First-principles data

Within DFT-r2SCAN, EuIr2Ga8 [Pbam] is found to have a DOS(EF) of 0.20 per eV per atom.
Within r2SCAN shifted to the HSE06 gap, RuTlTeO₆ [No. 149] is found to have a theoretical absorption onset energy minus bandgap of 0.22 eV, a direct absorption onset at α = 10 μm⁻¹ of 2.15 eV, a direct absorption coefficient at 589 nm of 7.6 per μm and an ideal solar cell efficiency for a 0.5 μm thick absorber with direct absorption only of 26.4 %.
Within r2SCAN+rVV10, Cu₂Te₃ [No. 166] is found to have a V/N of 22.1 A^3/atom.
Within r2SCAN+rVV10, Rb₂Cs₂OCl₂ [No. 139] is found to have an avg. Bader vol. (Cs) of 41.2 Å^3, an avg. Bader vol. (Rb) of 26.4 Å^3, an avg. Bader vol. (O) of 18.0 Å^3 and an avg. Bader vol. (Cl) of 40.8 Å^3.
C₁₂H₈Cl₂FeO₄S₈ [No. 2] was studied in r2SCAN+rVV10, where its number of electrons in occupied 2p states per O atom equals 4.6, its occupied O 2p band center relative to the valence band maximum equals -5.52 eV, its number of electrons in occupied 3p states per S atom equals 3.7, its occupied S 3p band center relative to the valence band maximum equals -4.69 eV, its number of electrons in occupied 3p states per Cl atom equals 5.6 and its occupied Cl 3p band center relative to the valence band maximum equals -3.10 eV.
Sc4Ru3Rh [I4/mmm] was studied in DFT-r2SCAN, where its V/N equals 16.3 A^3/atom.
CrZnBiO₅ [No. 14] was studied in r2SCAN+U, where its magnetic moment per atom equals 0.12 μB per atom.
Within DFT-r2SCAN, ScHfGa2 [P4/mmm] is found to have a Hf quadrupolar coupling constant CQ (absolute value) of 899 MHz, a Hf NQR frequency ν_NQR (highest line) of 193 MHz, a gallium electric field gradient (Vzz) of -8.92 ×10²¹ V/m², a Ga quadrupolar asymmetry parameter ηQ of 0.00, a Ga quadrupolar coupling constant CQ (absolute value) of 36.9 MHz and a Ga NQR frequency ν_NQR (highest line) of 18.4 MHz.